First-principles data

| formula | symmetry | system | theory | lowest q = 0 optical phonon frequency ν_opt (minus sign if imaginary) [cm^-1] |
|---|---|---|---|---|
| TiW | No. 11 | - | PBEsol | 130.6 |
| wurtzite aluminum antimonide | - | ε_biax = -2.25% in the (101̄0) plane, all other strains zero | LDA | 40.81 |
| Ca₂O₆SnTi | No. 25 | - | PBE | 60.25 |
| ordered Sn₀.₅Ge₀.₅Te | No. 8 | - | LDA | 40.50 |
| Al₂GaN₂Sb | No. 156 | - | PET-OMat-S (machine-learned potential) | 33.27 |
| Mn₂PtRuSb₂ | No. 31 | - | MACE-MPA-0 (machine-learned potential) | 31.37 |
| 1T-titanium diselenide | - | -0.8% biaxial strain parallel to (0001) | r²SCAN+rVV10 | 144.7 |
| cadmium(II) oxide | No. 216 | +2% biaxial strain parallel to (110) | LDA | 329.4 |
| Mo2SSe3 | P3m1 | +0.75% biaxial strain in the (0001) plane | PBE+D3(BJ) | 30.36 |
| Al2NP | R3m | +1% biaxial strain in the (0001) plane | PBE+D3(BJ) | 150.5 |
| AuSc₂Sn | No. 216 | - | PET-MAD-S 1.6 (machine-learned potential) | 79.54 |
| ordered AlP₀.₅As₀.₅ | No. 6 | - | PBEsol | 68.87 |
| magnesium hafnate | No. 64 | - | SevenNet-0 (machine-learned potential) | 96.56 |
| Ga₂Y | No. 191 | +1.5% [0001] uniaxial strain | LDA | -36.37 |
| Al₂LaO₆Y | No. 164 | - | PBEsol | 100.9 |
| SnSi2Ge3 | Imm2 | -0.5% uniaxial strain along [001] | GFN1-xTB (tight binding) | 51.41 |